Q: What does r2SCAN+rVV10 give for the reaction Hf(OiPr)4 → Hf(OiPr)3* + OiPr* (Hf(OiPr)4 = tetraisopropoxohafnium) at a full inhibitor layer of bis(dimethylamino)dimethylsilane (bound by SiMe2(NMe2)2 → SiC4H12N* + C2H6N*; 1.3 per nm²), less one molecule per cell, on pristine W(110) (1.48 nm² supercell) (remark: not checked against measurements)?
A: The transition-state energy referenced to the reactants at infinite separation is -2.59 eV, the barrier height measured from the adsorbed state is 0.36 eV, the shift of the transition-state energy by the inhibitor, inhibited less uninhibited surface, each at its best site is 0.89 eV and the reaction energy to the adsorbed products, relative to the separated reactants is -2.77 eV.

Task: estimate the LAK on r2SCAN geometries result for an In atom (neighbours O at 2.06, 2.10, 2.15 and 2.16 Å; nearest metal Zn at 2.91 Å; 1.86 Å from the defect) at an O vacancy holding one H (charge 0; as H on metal; the missing O was bonded to 1 In and 2 Zn; nearest metals Zn at 1.8 Å, In at 1.9 Å, Zn at 2.1 Å, Zn at 2.5 Å and Zn at 3.2 Å) in amorphous InGaZnO4 of low density (5.24 g/cm³) (remark: not checked against measurements; a learned potential made the glass; the isotropic part lacks core polarization; this form is never the stable one in HSE06).
Answer: isotropic ¹¹⁵In HFCC 928 MHz, ¹¹⁵In hyperfine coupling tensor principal component (smallest in magnitude) 873 MHz, ¹¹⁵In hyperfine interaction along the principal axis of second-strongest coupling 880 MHz and ¹¹⁵In HFCC (largest-magnitude principal component) 1030 MHz

Task: estimate the scalar-relativistic Hartree-Fock result for an isolated neutral O–Sn atom pair (lowest state found, referenced to the free atoms) (remark: not checked against measurements).
Answer: pair potential V(r) at r = 1.1 Å 42.13 eV, pair potential V(r) at r = 1.2 Å 24.11 eV, pair potential V(r) at r = 1.3 Å 12.64 eV, pair potential V(r) at r = 1.4 Å 5.634 eV, pair potential V(r) at r = 1.5 Å 1.570 eV and pair potential V(r) at r = 1.6 Å -0.596 eV

Task: estimate the r2SCAN meta-GGA result for a freestanding NW (wire axis ∥ [001], D = 0.76 nm) of PtSi (No. 62) (modeled as a periodic Pt9Si9 cell of 18 atoms) (remark: partly reconstructed from the ideal cut).
Answer: N(E_F) (with broadening, E_F within the gap) 0.108 states/(eV atom)

Task: estimate the HSE06 hybrid DFT result for interstitial O in HfZrO4 (Pc) (polar orthorhombic phase, Hf and Zr in alternate (001) planes, charge +1, spin 1/2, about C1 symmetry, nucleus: O with 2 Zr at 2.13 to 2.32 Å and 2 Hf at 2.15 to 2.23 Å, 2.57 Å from the atom with the most spin) (remark: this charge is never the stable one).
Answer: p-orbital spin population in the atom's PAW sphere 0.012 electrons

Q: What does optB88-vdW//rev-vdW-DF2 give for the decomposition of N2H4* to NH2NH* + H* on the (110) surface of molybdenum precovered with ethylbenzene at 1.1 molecules per square nanometer (1.75 nm² cell, PhEt: ethylbenzene) (remark: the same calculation in rev-vdW-DF2 missed its lab check on clean surfaces' barriers)?
A: The activation energy from the adsorbed reactant is 0.55 eV and the reverse barrier height, E_b,rev, from products at infinite separation on the surface is 1.83 eV.

Task: estimate the r2SCAN ΔSCF on r2SCAN+rVV10 geometries result for a C atom (bonded to 2 H, N and C; C-N 1.46 Å, C-C 1.54 Å) of gaseous bis(1-dimethylamino-2-methyl-2-propoxo)germanium (Ge(dmamp)2) (single molecule in vacuum).
Answer: E_B(C 1s) (E_vac = 0, calibrated to one experimental line) 290.68 eV, shift in C 1s core ionisation energy relative to carbon attached to 4 H in CH4 gas -0.16 eV, C 1s BE shift, initial-state part (reference: C bonded to 4 H in gas-phase CH4) 1.11 eV and C 1s final-state shift (screening part only) vs. C bonded to 4 H in CH4(g) -1.27 eV

Q: What does rev-vdW-DF2//r2SCAN+rVV10 give for CH2 on am-SiO2 with a surface OH concentration of 4.1×10¹⁴ cm⁻² (molecularly adsorbed at 0.69 per nm²) (remark: the same calculation in r2SCAN+rVV10 missed its lab check; one small patch, and a learned potential made the glass; the surface is metastable, as it has a lower form; at best metastable, as a reacted form is lower in r2SCAN+rVV10)?
A: The E_ads (negative for stable adsorption) is -0.17 eV.

Q: What does r2SCAN+rVV10 give for one N2 molecule in porous OSG (SiCOH) network of composition Si27C18O45H54 with three Si atoms for every two methyl groups (at the transition state in the bottleneck of one simulation cell, centered 2.82 Å from the nearest atom of the unperturbed glass, shortest contact N···H 2.87 Å) (remark: the glass is a bond-switching model; a lower path may be missing; the top is approximate, as no saddle converged)?
A: The molecular Bader charge is -0.01 e, the internuclear distance of the molecule's bond is 1.112 Å, the Δr_max of the host atoms is 0.11 Å and the glass strain energy is 0.00 eV.

Q: What does r2SCAN meta-GGA give for S substituting for Mo at the coincidence interface of tetragonal MoSi2(110) with N-terminated wurtzite AlN(000-1) (solute on an Mo site 1.6 Å from the interface, one per 0.71 nm², 4:9 cell match, 0.1° rotation, AlN strain -2.8% and -3.1%) (remark: not checked against measurements; an idealized interface, with no sites tried inside the AlN; the solute relaxes over 1 Å off that site)?
A: The impurity segregation energy with respect to a substitutional lattice site in bulk MoSi2 (negative if bound) is -2.87 eV.

Task: estimate the r2SCAN+rVV10 result for EtCOOH adsorbed on bare anatase TiO2(101) (molecularly adsorbed at 0.86 per nm²).
Answer: Q_Bader(adsorbate), net 0.04 e and ΔE_vac on adsorption -0.68 eV

Q: What does r2SCAN on r2SCAN+rVV10 geometries give for In in place of Hf at the 180° domain wall on (010) in polar orthorhombic (Pca21) Hf0.5Zr0.5O2 (with the tetragonal pattern reversed and the polar layers in register, which is locally Pbca, cations ordered in planes that alternate along c, charge -1, defect at (0, 0, 0) of the non-polar parent's cell, one defect per 53 Å² of wall, wall moving with oxygen crossing the cation plane) (remark: not checked against measurements)?
A: The clean-wall barrier for an equal wall area is 0.774 eV.

Q: What does HSE06 hybrid DFT give for a substitutional arsenic atom paired with a substitutional phosphorus atom in diamond-cubic Ge (ground-state structure at each charge state q)?
A: The lowest eigenvalue of the elastic dipole tensor in charge state 0 (positive for lattice expansion) is -3.1 eV, the intermediate principal elastic dipole component, charge 0 (sign convention: positive = expansive) is -3.1 eV and the P_1 in the 0 charge state (elastic dipole principal values ordered P_1 ≥ P_2 ≥ P_3, positive for dilatation of the crystal) is 6.8 eV.

Q: What does ωB97X-D3(BJ) give for gaseous HfEt(NMe2)2⁻ (singlet, anion of: bis(dimethylamido)(ethyl)hafnium) (remark: more diffuse functions might bind the anion more)?
A: The Hf partial atomic charge (Hirshfeld) is 0.16 e, the Hirshfeld charge of the ethyl ligand is -0.41 e and the net charge on each dimethylamido ligand from Hirshfeld population analysis is -0.38 e.

Task: estimate the rev-vdW-DF2 result for N2 adsorbed on bare NiAl(110) (coverage 1.08 per nm², intact) (remark: the same calculation in r2SCAN+rVV10 missed its lab check).
Answer: E_ads (negative for stable adsorption) -0.16 eV

Task: estimate the GGA-PBEsol result for polar orthorhombic (Pca21) ZrO2 with Er on 18.8% of the cation sites and compensating vacancies on 4.69% of the O sites (stress-free, one quasi-random Zr26Er6O61 cell, single domain, axis 1 the long one and 3 along the polarization as counted from fluorite) (remark: not checked against measurements; the polar phase is strongly distorted; a more distorted form of the stress-free polar phase is lower).
Answer: piezoelectric modulus d33 -0.6 pm/V, piezoelectric modulus d31 6.0 pm/V, piezoelectric modulus d32 -1.8 pm/V, piezoelectric modulus d15 6.0 pm/V, piezoelectric modulus d24 15.8 pm/V and clamped-film piezoelectric coefficient d33,f along c 0.28 pm/V

Q: What does r2SCAN ΔSCF give for a Zn atom (neighbours O at 1.94, 1.96, 1.98 and 2.06 Å; nearest metal Zn at 2.92 Å; 2.43 Å from the defect) at interstitial H (charge +1; as a hydroxyl; nearest metals Zn at 2.4 Å, Zn at 2.5 Å, In at 2.5 Å, Zn at 2.5 Å and Ga at 2.6 Å) in amorphous In-Ga-Zn-O (In:Ga:Zn = 5:1:6) (remark: not checked against measurements; a learned potential made the glass; without the cell's charged background, about 0.2 eV higher per unit of positive charge)?
A: The Zn 2p core-level shift (CLS) from the mean Zn binding energy in the pristine film is 0.40 eV.

Task: estimate the rev-vdW-DF2//r2SCAN+rVV10 result for the reaction PH3(g) → PH2* + H* (dissociative adsorption; PH2 goes to the Si atom and H to the Ge atom) at two neighbouring rebonded atoms at a step's foot (bare Si and bare Ge) on otherwise H-passivated Si(001)-2×1 surface with rebonded SB steps (4.73 nm² surface cell) (remark: not checked against measurements).
Answer: pre-reaction adsorption energy, negative when bound -1.24 eV and E_rxn (product vs. separated reactants) -2.18 eV

Q: What does scalar-relativistic Hartree-Fock give for an isolated neutral V–Au atom pair (lowest state found, referenced to the free atoms) (remark: not checked against measurements)?
A: The pair potential V(r) at r = 1.3 Å is 43.68 eV, the pair potential V(r) at r = 1.4 Å is 29.49 eV, the pair potential V(r) at r = 1.5 Å is 20.12 eV, the pair potential V(r) at r = 1.6 Å is 13.40 eV, the pair potential V(r) at r = 1.8 Å is 5.584 eV and the pair potential V(r) at r = 2 Å is 1.745 eV.

Task: estimate the CCSD(T)//ωB97X-D3(BJ) result for the gas-phase dissociative ionization e⁻ + Hf(NH2)(NMe2) → Hf(NH2)⁺ + NMe2 + 2 e⁻ (remark: not checked against measurements).
Answer: 0 K thermochemical threshold energy 10.36 eV

Q: What does HSE06 hybrid DFT give for carbon replacing oxygen in monoclinic HfO2 (No. 14) (O site, CN = 4 (Hf), d_avg = 2.20 Å, M = 1 μB (q = +1), 0 μB (q = 0), metastable at q = +1) (remark: one charge is never the lowest (negative U); the host also self-traps holes; such values missed their lab check)?
A: The photoluminescence linewidth at 0 K for recombination of a valence-band hole with the defect in charge state 0 is 0.53 eV.

Task: estimate the HSE06 hybrid DFT result for interstitial F in amorphous In-Zn oxide (In:Zn = 2:1) (mean over 5 sites with 2 In around the defect's anion, Fermi level at the conduction band minimum, against ½F2) (remark: a learned potential made the glass; not checked against measurements).
Answer: formation energy of the defect in the -1 charge state -2.80 eV

Q: What does RPBE give for pseudomorphic Co on Ni(111) (remark: the same calculation in r2SCAN+rVV10 missed its lab check on wetting; the program warned about an electronic state)?
A: The energy change per atom on transferring metal from its unstrained bulk to monolayer 1 (negative when it wets) is 0.10 eV, the formation energy per atom of monolayer 2 relative to the unstrained bulk metal is -0.08 eV, the formation energy per atom of monolayer 3 relative to the unstrained bulk metal is 0.04 eV, the change in surface energy on adding the first monolayer, relative to the bulk metal is 0.31 J m-2 and the binding energy per atom of the first monolayer relative to free atoms (positive = bound) is 4.25 eV.

Q: What does r2SCAN+rVV10 with HSE06 band edges give for gallium replacing germanium in α-GeSe (No. 62) (remark: this method missed its lab check)?
A: The most positive stable charge state is 1 e and the lowest stable defect charge state is -1 e.